Calculated properties

formula, symmetry, system, method, remark, result
clean (0001) surface of cobalt, -, "surface Co atom (bonded to 9 Co, and to S of the adsorbate; level with the adsorbate-free surface's top heavy atom) beside reacted MeSO3H (split into CH3O2S (on Co) and OH (on Co)), coverage 1.19 × 10¹⁴ cm⁻²", r2SCAN ΔSCF on r2SCAN+rVV10 geometries, "its lab check passed, but had no case like this; other products may be lower; about the mean of a spin-split line", E_B(Co 2p3/2) − E_B(substrate Co 2p3/2) -0.09 eV; Co 2p3/2 initial-state shift vs. the substrate line -0.29 eV; final-state (screening) contribution to the Co 2p3/2 binding energy shift from the substrate line 0.20 eV
gas-phase dissociation ZnCl(acac)⁻ → ZnCl + acac⁻, -, acac: acetylacetonato, ωB97M-V//ωB97X-D3(BJ), not checked against measurements, 0 K dissociation energy 1.99 eV
surface reaction CCHCHCHCCHCHC_ads → CCHCHCHC_ads + CHCHC_ads on Rh(111) with a N precoverage of 4.0 × 10¹⁴ atoms/cm², -, A = 1.01 nm², harmonic transition-state theory on r2SCAN+rVV10//rev-vdW-DF2, "the same calculation in rev-vdW-DF2 missed its lab check on clean surfaces' barriers; the layer rearranges into a higher form than its reference, and a lower one may exist; the slab's lower magnetic state isn't used", lg(k_fwd/s⁻¹) at 200 °C -0.4; lg(k_fwd/s⁻¹) at 300 °C 2.1; lg(k_fwd/s⁻¹) at 400 °C 3.9; log10 of the backward rate constant in site⁻¹ s⁻¹ at 300 °C and unit coverages 2.7
amorphous oxide with a metal composition of In:Ga:Zn = 5:1:3, -, "O atom (bonded to 1 In, 1 Ga and 1 Zn; to 1 In, 1 Ga and 2 Zn without the defect; 3.15 Å from the defect) at an O vacancy (charge +2; the missing O was bonded to 2 In and 2 Zn; nearest metals Zn at 2.3 Å, In at 2.6 Å, Zn at 2.8 Å, In at 2.8 Å and Ga at 3.1 Å)", r²SCAN, "not checked against measurements; a learned potential made the glass; includes a lasting rearrangement of the glass; without the cell's charged background, about 0.2 eV higher per unit of positive charge; with the core hole its sign may differ", "initial-state O 1s core-level shift (CLS) from the mean O binding energy in the defect-free film 0.35 eV; O 1s BE shift (initial state only, same atom, defective minus pristine) -0.29 eV"
antipolar orthorhombic (Pbca) ZrO2 doped with 6.25 cat.% Si, -, "0 GPa, Zr30Si2O64 quasirandom supercell, single configuration", r2SCAN+rVV10, -, ECN(Si) 4.7; mean Si bond length 1.761 Å; ECN(Zr) 6.7; mean Zr bond length 2.145 Å; ECN(O) 3.2; mean O bond length 2.097 Å
AlAs, -, "Al_As defect, lowest-energy configuration for each charge state", HSE06, not checked against measurements, E(0/−1) - E_VBM 1.16 eV; linear pressure coefficient of ε(0/-1) − E_VBM 2 meV/GPa; rate of change with pressure of E_C − E_T for the (0/-1) level -23 meV/GPa
the gas-phase ion-pair formation e⁻ + AsH2(SH) → AsH2⁺ + SH⁻ + e⁻, -, -, CCSD(T)//ωB97X-D3(BJ), not checked against measurements, "E_th (thermochemical, 0 K) 9.60 eV"
a-InGaZnO4, -, "O atom (bonded to 1 Ga and 2 Zn; 3.16 Å from the defect) at interstitial H (charge -1; as H on metal; nearest metals Zn at 1.6 Å, Zn at 1.7 Å, Zn at 3.0 Å, Ga at 3.1 Å and Zn at 3.2 Å)", LAK on r2SCAN geometries, such values missed their lab check; a learned potential made the glass; usually not the lowest form at this charge, nuclear quadrupole coupling constant C_Q of ¹⁷O 3.67 MHz
HCOO* → CO2* + H* on Mo(111), -, -, r2SCAN+rVV10//rev-vdW-DF2, "the same calculation in rev-vdW-DF2 missed its lab check; the path may rise further; only an estimate, as no saddle converged", "forward barrier E_a,fwd, referenced to the adsorbed reactant 0.49 eV"
LiNi2P2, No. 139, after r2SCAN structural relaxation, HSE06 + Boltzmann transport with a constant mean free path, the same calculation in r2SCAN missed its lab check; a component's sign depends on the scattering that is assumed, "low-field Hall coefficient R_0 for H ∥ a at T = 295 K -1.89 ×10⁻¹⁰ m³/C; normal Hall coefficient at 295 K in a weak magnetic field parallel to c (negative for n-type conduction) 0.587 ×10⁻¹⁰ m³/C; ordinary ⟨R_H⟩ (295 K, B → 0, orientation average) -1.06 ×10⁻¹⁰ m³/C"
gas-phase reaction As(iPr)Cl2 → AsCl2 + iPr, -, -, PBE0-D3(BJ), -, "BDE_298 236.3 kJ mol⁻¹; entropy of reaction, ΔS_rxn (T = 298 K, P = 1 bar) 191 J/(mol K)"
reaction AlH3(N(CH3)3)* → AlH2(N(CH3)3)* + H* on Al/Ni-terminated NiAl(110) precovered with 4.3 CO per nm², -, A = 0.94 nm², harmonic transition-state theory on r2SCAN+rVV10//rev-vdW-DF2, "the same calculation in rev-vdW-DF2 missed its lab check on clean surfaces' barriers; may be too fast, as any rise to the separated fragments isn't counted", lg(k_fwd/s⁻¹) at 200 °C 12.9; lg(k_fwd/s⁻¹) at 300 °C 12.9; lg(k_fwd/s⁻¹) at 400 °C 12.9; decadic logarithm of the reactive sticking coefficient at 300 °C in the absence of blocking by the layer 0.0
(110)-oriented silicon with hydrogen surface termination outside the reaction site, -, "band of the Si-H stretch of SiH bonded to three Si (2 modes per cell) at the reacting site before the step SiH2CH3* → SiH* + CH4(g) (at two bonded surface atoms (Si-SiH2CH3 and Si-H)), simulation cell of 1.3 nm²", rev-vdW-DF2, -, harmonic vibrational frequency (intensity-weighted average) 2079 1/cm
gas-phase dissociative electron attachment e⁻ + SiF3(Me-amd) → SiF2(Me-amd) + F⁻, -, "Me-amd: N,N'-dimethylacetamidinato", B2GP-PLYP-D3(BJ)//ωB97X-D3(BJ), not checked against measurements, "E_th (thermochemical, 0 K) 3.52 eV"
HgTl, Pm-3m, r2SCAN structure, r2SCAN + Boltzmann transport with a constant mean free path, not checked against measurements, "three-axis average of the transverse orbital MR at a field-mean free path product of 100 T nm 0.36 %; three-axis average of the transverse orbital MR at a field-mean free path product of 1000 T nm 13 %; longitudinal orbital MR (three-axis average, field × mean free path = 100 T nm) 0.13 %; longitudinal orbital MR (three-axis average, field × mean free path = 1000 T nm) 4.3 %"
clean TiN(100), -, "tricarbonyl(trimethylenemethane)ruthenium adsorbed on a full inhibitor layer of benzotriazole (bound by benzotriazole → C6H4N3* + ½ H2; 5.0 per nm²), less one molecule per cell,, supercell area of 1.78 nm²", optB88-vdW//r2SCAN+rVV10, not checked against measurements, "adsorption energy for molecular (undissociated) adsorption, negative if favorable -0.56 eV"